First-principles data

BaSr2Ti3O9 in #123, +3% uniaxial strain parallel to [110]
functional: DFT-LDA
m_h* (harmonic average over directions): 1.148 m0

strontium aluminum niobate in #123
functional: DFT (PBE)
m_h* (harmonic average over directions): 1.340 m0

AlGa2N3 in #9, -1% uniaxial strain parallel to [100]
functional: DFT (PBE)
m_h* (harmonic average over directions): 0.529 m0
elastic strain energy: 0.939 meV per atom
uniaxial stress σ (positive in tension): -2.647 GPa

ordered AgTa0.5Nb0.5O3 in #148
functional: DFT-LDA
m_h* (harmonic average over directions): 1.721 m0

Rb3NbO8 in #121, -0.5% (100) biaxial strain
functional: DFT (r2SCAN)
remark: doubtful
m_h* (harmonic average over directions): 4.420 m0

ordered PbHf0.5Ti0.5O3 in #107
functional: DFT (PBEsol)
m_h* (harmonic average over directions): 0.492 m0

PbCdSe2 in #166, 1 GPa
functional: DFT (PBEsol)
remark: doubtful: the gap is so narrow that the bands may be inverted
m_h* (harmonic average over directions): 0.396 m0

Cs3IBr2 in P-6m2
functional: PBEsol+D3(BJ)
m_h* (harmonic average over directions): 2.086 m0
Hill-averaged shear modulus G_H: 4.58 GPa
Young's modulus E in the Hill approximation: 12.36 GPa
elastic stiffness c11: 15.25 GPa
elastic stiffness c12: 11.97 GPa

LiCr2InF8 in #97, +2.4% (001) biaxial strain
functional: DFT (PBE)
remark: doubtful
m_h* (harmonic average over directions): 4.787 m0

GaAl2As3 in #44, +2% (001) biaxial strain
functional: rev-vdW-DF2
m_h* (harmonic average over directions): 0.166 m0

TiYTa2O8 in C2
functional: PBEsol+U
remark: doubtful
m_h* (harmonic average over directions): 6.055 m0

ordered W0.75Mo0.25Se1.5Te0.5 in #156, under biaxial strain of +1.5% in the (0001) plane, other dimensions fixed
functional: GLLB-SC
m_h* (harmonic average over directions): 0.929 m0

LuGe2TaO6 in Fm-3m
functional: DFT (PBE)
m_h* (harmonic average over directions): 0.991 m0

SnSi5Ge6 in #6, +0.8% uniaxial strain parallel to [100]
functional: GFN1-xTB (tight binding)
remark: doubtful: the gap is so narrow that the bands may be inverted
m_h* (harmonic average over directions): 0.156 m0

Li5GaN2Te in #123
functional: DFT-LDA
m_h* (harmonic average over directions): 0.538 m0
Hill-averaged shear modulus G_H: 25.58 GPa
Young's modulus E in the Hill approximation: 64.45 GPa
elastic stiffness c11: 70.03 GPa
elastic stiffness c12: 17.19 GPa

SnBiSbTe4, freestanding sheet, +3% in-plane uniaxial strain perpendicular to the shortest lattice vector, other dimensions fixed
functional: DFT (PBEsol)
m_h* (harmonic average over directions): 0.401 m0

ordered Sn1.5GeSi0.5N4 in #6
functional: DFT (PBEsol)
remark: doubtful
m_h* (harmonic average over directions): 1.957 m0

GeSi2N4 in #160
functional: GFN1-xTB (tight binding)
remark: doubtful
m_h* (harmonic average over directions): 3.006 m0

AgAu3O2 in R-3m, -1.5% biaxial strain in the (0001) plane
functional: DFT (PBEsol)
m_h* (harmonic average over directions): 0.286 m0
elastic strain energy: 1.724 meV per atom
mean in-plane stress σ_∥ (positive = tensile): -1.139 GPa

Rb4SnO4 in #2, +3% strain along [100], no Poisson relaxation
functional: DFT (PBE)
remark: doubtful
m_h* (harmonic average over directions): 3.431 m0

NaCu3O2 in #166, 2.5 GPa
functional: DFT (PBEsol)
m_h* (harmonic average over directions): 0.728 m0

ordered In0.5Ga0.5S in #186
functional: PBE+D3
m_h* (harmonic average over directions): 0.313 m0
Hill-averaged shear modulus G_H: 21.55 GPa
Young's modulus E in the Hill approximation: 54.11 GPa
elastic stiffness c11: 88.38 GPa
elastic stiffness c12: 25.97 GPa

AlB3N4 in #25
functional: GLLB-SC
remark: doubtful
m_h* (harmonic average over directions): 1.209 m0

CaPbTi2O6 in P4mm, -1.2% uniaxial strain along [110]
functional: DFT (PBEsol)
m_h* (harmonic average over directions): 0.752 m0
elastic strain energy: 1.071 meV per atom
uniaxial stress σ (positive in tension): -2.394 GPa